Task: estimate the GW (G0W0@PBE) result for t-HfO2 (-1% uniaxial strain along [001]).
Answer: calculated direct band gap 6.106 eV
Experiment gives unstrained HfO2 (phase not stated) a smallest direct gap of 5.9 eV.